First-principles data

low-density a-InGaZnO4 model with ρ = 4.75 g·cm⁻³, Zn atom (neighbours O at 1.89, 1.94 and 2.16 Å; H at 1.82 Å; nearest metal Zn at 2.83 Å; 1.82 Å from the defect) at an O vacancy holding two H (charge 0; as two H on metals; the missing O was bonded to 1 In and 3 Zn; nearest metals Zn at 1.9 Å, In at 2.0 Å, Zn at 2.1 Å, Zn at 2.9 Å and Zn at 3.1 Å)
functional: DFT-r2SCAN
remark: such values missed their lab check; a learned potential made the glass
⁶⁷Zn C_Q: -29.7 MHz
quadrupolar asymmetry parameter ηQ: 0.51